Calculated properties

MoCoNi₃ intermetallic (Cm)
functional: r2SCAN with spin–orbit coupling
Mo orbital magnetic moment (spin quantization axis along [0.07 0 1]): 0.004 μB
Co orbital magnetic moment (spin quantization axis along [0.07 0 1]): 0.068 μB
Mo orbital magnetic moment (spin quantization axis along [1 0 0.91]): 0.005 μB
Co orbital magnetic moment (spin quantization axis along [1 0 0.91]): 0.072 μB

magnesium tin sulfide Mg₂SnS (R-3m)
functional: DFT-r2SCAN
luminous transmittance of a 10 nm thick film: 38 %

AgAu₅Al₄ intermetallic (Immm)
functional: DFT-r2SCAN
quadrupole asymmetry parameter for silver: 0.48

InS (P-6m2), holes
functional: HSE06 with spin–orbit coupling
maximum power factor per unit relaxation time (PF/τ) at 900 K: 26 ×10¹⁰ W/(m K² s)

Na4LiCe3Se8 (R-3m)
functional: DFT-HSE06
calculated bandgap: 1.39 eV

Hf₂ZrAu₄Sn₄ intermetallic (I-42m), recoil-free γ-ray resonance absorption by gold-197
functional: DFT-r2SCAN
quadrupole splitting ΔEQ of Au: 0.57 mm/s
gold electric field gradient (Vzz): 5.28 ×10²¹ V/m²
quadrupole asymmetry parameter for gold: 0.25

titanium indium carbide Ti₂InC (P6₃/mmc)
functional: HSE06 with spin–orbit coupling
Seebeck coefficient along a at zero doping and T = 300 K: 8 uV/K
Sc (undoped, 300 K): 3 uV/K
Sc (undoped, 600 K): -3 uV/K

Ba3GeO (Pnma)
functional: r2SCAN with spin–orbit coupling
remark: The undoped crystal's own electrons and holes change the coefficient by 10 μV/K or more up to 10¹⁹ per cm³ at 600 K and up to 10²⁰ at 900 K, and the second set's often at heavier doping and lower temperature too. Those values hang on the gap, and on giving electrons and holes the same relaxation time. r2SCAN usually makes a gap too narrow
intrinsic S at 900 K: -3 uV/K

Ba₂PtAu intermetallic (Amm2)
functional: DFT-r2SCAN
platinum electric field gradient (Vzz): 11.6 ×10²¹ V/m²
quadrupole asymmetry parameter for platinum: 0.36
gold electric field gradient (Vzz): 16.1 ×10²¹ V/m²
quadrupole asymmetry parameter for gold: 0.24
Au quadrupolar coupling constant CQ (absolute value): 213 MHz
highest ν_NQR(Au): 108 MHz

FeCoIr₂ intermetallic (P4/mmm)
functional: DFT-r2SCAN
iridium electric field gradient (Vzz): 10.7 ×10²¹ V/m²
quadrupole asymmetry parameter for iridium: 0.30
Ir quadrupolar coupling constant CQ (absolute value): 212 MHz
highest ν_NQR(Ir): 108 MHz

C12H16N6O6 (P21/c)
functional: r2SCAN+rVV10 shifted to the HSE06 gap
Abbe number Vd: 9.4

GeIrTe4 (C2/m)
functional: r2SCAN+rVV10
Ir quadrupolar coupling constant CQ (absolute value): 152 MHz
highest ν_NQR(Ir): 80.6 MHz

bilayer with BiTeBr on top of Sb₂Te₃
functional: HSE06 with a spin-orbit shift
remark: unreliable, as it has next to no gap
calculated band gap of Sb₂Te₃: 0.718 eV
calculated band gap of BiTeBr: 1.226 eV

silver niobium oxide AgNb₃O₈ (Ibam), niobium on the silver site, in equilibrium with the phases into which the crystal would decompose
functional: r2SCAN with HSE06 band edges
remark: further charges may be stable
formation energy at the VBM for charge state +4: -3.61 eV
formation energy at the VBM for charge state +3: -1.25 eV

Fm-3m SrO (100)/Cmc2₁ Bi₂SiO₅ (110) heterojunction
functional: r2SCAN+rVV10 with HSE06 band edges
remark: this method missed its lab check
CBO (SrO − Bi₂SiO₅): 1.47 eV

K₂Hg₂Bi intermetallic (Immm)
functional: r2SCAN+rVV10
Hg quadrupolar coupling constant CQ (absolute value): 362 MHz
highest ν_NQR(Hg): 182 MHz

FeCo₅Pt₆ intermetallic (Immm)
functional: r2SCAN with spin–orbit coupling
Fe orbital magnetic moment (spin quantization axis along b): 0.065 μB
local orbital moment on Fe for spin quantisation along the c axis: 0.077 μB

Bi₂Ir₂O₇ (bismuth iridate) (Fd-3m), neutral missing iridium atom, Ir-rich
functional: DFT-r2SCAN
remark: ends as Bi on Ir's site beside a vacancy of Bi
defect formation energy: 2.15 eV

a-ScO₁.₀₉N₀.₂₇/GaAs insulator-semiconductor interface
functional: DFT-r2SCAN
remark: a learned potential made the glass; this method failed its lab check
insulator density: 3.675 g/cm³
relative permittivity of the insulating film at optical frequencies: 4.837

Mn₂NiPt₈ intermetallic (C2/m)
functional: DFT-r2SCAN
quadrupole asymmetry parameter for manganese: 0.12

scandium gold antimonide ScAuSb₂ (Cm)
functional: DFT-r2SCAN
gold electric field gradient (Vzz): -11.8 ×10²¹ V/m²
quadrupole asymmetry parameter for gold: 0.30

Ta₂O₅ (tantalum(V) oxide) (C2/m)
functional: DFT-r2SCAN
RMS atomic displacement (Ta, a axis, 298 K): 0.059 angstrom
u_rms(Ta) along b at 298 K: 0.060 angstrom
√⟨u_c²⟩ of Ta at 298 K: 0.052 angstrom
RMS atomic displacement (O, a axis, 298 K): 0.087 angstrom
u_rms(O) along b at 298 K: 0.101 angstrom
√⟨u_c²⟩ of O at 298 K: 0.081 angstrom

cesium neptunium chloride CsNpCl₆ (P-1)
functional: r2SCAN+rVV10
atomization energy per atom: 3.76 eV per atom
ρ: 4.00 g/cm³

europium gold germanide EuAu₂Ge₂ (I4/mmm)
functional: r2SCAN+U
asymptotic Curie temperature: -35 K